Rh4Sn3Pb5 [P-43m], +1.2% uniaxial strain along [110] / HSE06 / computed E_g 0.0 eV
KAgF₆ [R3̄m], under 3 GPa / r²SCAN / a-axis lattice constant 7.337 Å / lattice constant c 6.939 Å / theoretical density 4.018 g/cc / ⟨d_NN⟩ 1.991 Å / shortest Ag nearest-neighbour distance 1.885 Å / d_max from Ag to its first coordination shell 1.885 Å